Computed values

Calculations on TlAgSe2 in R-3m, No. 166 with DFT (PBEsol) yield a D(E) averaged from about 0.2 eV below to about 0.2 eV above EF of 0.635 states/eV per atom, a Fermi velocity averaged over the Fermi surface of 5.677 10⁵ m/s and a relative total energy (P3m1 phase taken as zero) of -40.77 meV per atom.
Calculations on PtRuNa4Sb4 in C2/m, No. 12 (+2.25% uniaxial strain along [010]) with DFT (PBE) yield a D(E) averaged from about 0.2 eV below to about 0.2 eV above EF of 0.400 states/eV per atom, an energy difference ΔE with respect to the unstrained lattice of 1.680 meV per atom and a uniaxial stress (tension positive) of 0.980 GPa.
Calculations on CuRh3 in Pmmm, No. 47 (on the lattice of Pt3Cu) with DFT (PBEsol) yield a D(E) averaged from about 0.2 eV below to about 0.2 eV above EF of 1.472 states/eV per atom and a Fermi velocity averaged over the Fermi surface of 2.561 10⁵ m/s.
With DFT (PBE), we obtain for ε-titanium dihydride in I4/mmm, No. 139 a D(E) averaged from about 0.2 eV below to about 0.2 eV above EF of 0.450 states/eV per atom.
With r2SCAN+D3(BJ), we obtain for SnCuO2 in P4mm, No. 99 (-3.6% biaxial strain in the (001) plane) a D(E) averaged from about 0.2 eV below to about 0.2 eV above EF of 0.234 states/eV per atom, a Fermi velocity averaged over the Fermi surface of 5.116 10⁵ m/s, an energy difference ΔE with respect to the unstrained lattice of 41.27 meV per atom and a mean in-plane normal stress in the tension-positive convention of -11.19 GPa.
With r2SCAN meta-GGA, we obtain for PdSn in Pnma a D(E) averaged from about 0.2 eV below to about 0.2 eV above EF of 0.236 states/eV per atom.
Calculations on BiAlAg6 in Pmm2, No. 25 (on the lattice of Ag6InBi) with DFT (PBE) yield a D(E) averaged from about 0.2 eV below to about 0.2 eV above EF of 0.323 states/eV per atom.
Calculations on Tl2ZnLa2Li in P-6m2, No. 187 with WC yield a D(E) averaged from about 0.2 eV below to about 0.2 eV above EF of 1.129 states/eV per atom.
Calculations on Fe3Co4Pt in I4/mmm with DFT (PBE) yield a D(E) averaged from about 0.2 eV below to about 0.2 eV above EF of 0.589 states/eV per atom, a spin polarization ratio near the Fermi energy of -50.75 % and a maximum local spin moment of 2.790 μB.
Calculations on NiIrRu2 in P3m1, No. 156 with MS2 yield a D(E) averaged from about 0.2 eV below to about 0.2 eV above EF of 0.940 states/eV per atom and a Fermi velocity averaged over the Fermi surface of 4.127 10⁵ m/s.
With PBE+D3(BJ), we obtain for SbVP2Br2 in P-6m2 a D(E) averaged from about 0.2 eV below to about 0.2 eV above EF of 0.565 states/eV per atom.
Calculations on Ga2MnZr in Cmmm, No. 65 with DFT (PBEsol) yield a D(E) averaged from about 0.2 eV below to about 0.2 eV above EF of 0.609 states/eV per atom, a spin polarization ratio near the Fermi energy of 1.99 % and a maximum local spin moment of 2.729 μB.